compound; symmetry; method; shear modulus [GPa]; Young's modulus [GPa]; Poisson ratio; density [g/cm³]; hydrostatic bulk modulus [GPa]; universal anisotropy index
MnSnSe4; P2/m; r2SCAN+rVV10; 18.0; 45.8; 0.27; 5.62; 25.7; 4.6
BaSrPt; C2/m; r2SCAN+rVV10; 7.4; 19.6; 0.32; 5.63; 17.6; 3.2